First-principles data

Crystal, Space group, System, Functional, Remark, Result, experimental value
Sc₂ZnTiO₆, R3̄, -, DFT-LDA, -, calculated smallest direct gap 2.910 eV, -
In2Al5P7, R3m, -, DFT-LDA, doubtful: it includes the strain energy of another functional's geometry, energy of formation -0.5 eV per atom, -
CaIrO3-type magnesium metagermanate, -, +2% biaxial strain in the (010) plane, DFT (r2SCAN), -, lattice constant a 2.866 Å; lattice constant b 9.265 Å; lattice constant c 7.069 Å; density 5.129 g/cm³; mean distance to the nearest neighbour 1.944 Å; shortest distance from Ge to its first shell of neighbours 1.921 Å, "unstrained MgGeO3 (ilmenite, R-3): density = 4.97 g/cm³"
TiCuAl₆, P4/mmm, -, rMS-RPBEl, -, energy of formation -0.2 eV per atom, -
MgRhNi₂C, P4/mmm, on the lattice of MgCoNi2C, DFT (PBEsol), -, "density of states within about 0.2 eV of the Fermi level 0.429 states/eV per atom; largest spin moment on one atom 0.000 μB; Drude plasma energy (mean over directions) 3.832 eV; Drude plasma energy (in the basal plane) 3.442 eV; Drude plasma energy (along c) 4.512 eV; resistivity times mean free path, ρλ (mean over directions) 14.26 10⁻¹⁶ Ω m²", -
CaO3, Aea2, +1% biaxial strain in the (001) plane, SevenNet-0 (machine-learned potential), -, "energy relative to the unstrained cell 0.741 meV/atom; mean in-plane stress, positive in tension 0.913 GPa", -
LaScIn2N4, C2/m, on the lattice of YScIn2N4, DFT (r2SCAN), -, calculated band gap 2.0 eV, -
D019 Ni₃In, -, +1.5% biaxial strain in the (11-20) plane, N12, -, "density of states within about 0.2 eV of the Fermi level 1.290 states/eV per atom; spin polarisation near the Fermi level -23.68 %; largest spin moment on one atom 0.113 μB; energy relative to the unstrained cell 3.831 meV/atom; mean in-plane stress, positive in tension 3.503 GPa", -
Lu₂TaNbSe₈, C2, -, PET-OMAD-S (machine-learned potential), -, energy of formation -1.0 eV per atom, -
CsKPdH₂, R3m, -, DFT (PBEsol), -, bulk modulus 14 GPa, -
GaAl₂P₃, C222₁, -, DFT-LDA, doubtful: it includes the strain energy of another functional's geometry, energy of formation -0.5 eV per atom, -
LaYSc2Au4Al4, C2/m, -, r2SCAN+SOC, doubtful: it includes the strain energy of another functional's geometry, energy of formation -0.9 eV per atom, -
ZnI₂ (zinc iodide), P3̄m1, on the lattice of ZnAt2, DFT-LDA, -, calculated smallest direct gap 2.225 eV, unstrained ZnI2 (I41/acd): band gap = 4.75 eV
CsNa₂Bi, Pmmn, at 1.5 GPa, DFT (r2SCAN), doubtful: the result may have an error that comes from the set-up or the analysis, lowest optical phonon at the zone centre (negative if imaginary) 33.65 cm⁻¹, -
CrB-type zirconium monosilicide, -, -, DFT (r2SCAN), -, "density of states within about 0.2 eV of the Fermi level 0.269 states/eV per atom; mean Fermi velocity 5.139 10⁵ m/s; Drude plasma energy (mean over directions) 3.644 eV; resistivity times mean free path, ρλ (mean over directions) 23.73 10⁻¹⁶ Ω m²", -
ScInAl₂N₄, C2/m, -, hybrid DFT (HSE06), -, calculated band gap 3.2 eV, -
MgAg₆Al, P4/mmm, -, DFT (PBEsol), -, volume 17 Å³ per atom, -
Li2AcBSe4, I-42m, -, DFT (PBEsol), -, bulk modulus 56 GPa, -
Ca₂AgMg, Amm2, -, SevenNet-l3i5 (machine-learned potential), -, bulk modulus 29 GPa, -
AlNbO₄ (aluminum niobate), Pnc2, +0.8% uniaxial strain along [100], SevenNet-0 (machine-learned potential), -, volume 11 Å³ per atom, -
NiGaAs, F4̄3m, -, DFT (r2SCAN), -, volume 15 Å³ per atom, -
Na₂HgTe₂, I4/mmm, -, DFT (r2SCAN), -, energy of formation -0.7 eV per atom, -
MgRh₂Al, P4/mmm, -, DFT (PBEsol), -, energy of formation -0.8 eV per atom, -
Ag2ZnGeTe4, I-4, -, vdW-DF-cx, -, volume 30 Å³ per atom, -
CsRbCaBrI3, Imm2, -, PET-MAD-S 1.6 (machine-learned potential), -, volume 47 Å³ per atom, -
Nowotny–Juza LiMgAs, -, -, PET-OMAD-S (machine-learned potential), -, volume 19 Å³ per atom, -
Zr8Pt2AgAu, I4/mmm, -2.4% biaxial strain in the (100) plane, hybrid DFT (HSE06), -, "density of states within about 0.4 eV of the Fermi level 0.458 states/eV per atom; energy relative to the unstrained cell 14.26 meV/atom; mean in-plane stress, positive in tension -4.713 GPa", -
BaGa2H2, P-3m1, -, DFT (PBEsol), doubtful, mean distance to the nearest neighbour 1.880 Å, -
VMo₂TaS₈, Pmm2, +4.5% shear strain between [010] and [100], rVV10, without LO-TO splitting, top optical phonon 404 cm⁻¹, -
Sr₂CaRuS₆, I4/m, -, hybrid DFT (HSE06), -, calculated band gap 1.3 eV, -
Co2FePb, Fm-3m, -, SevenNet-0 (machine-learned potential), -, bulk modulus 163 GPa, -
KNa₂ZnH₅, Immm, -, PBE0-1/3, -, calculated band gap 3.2 eV, -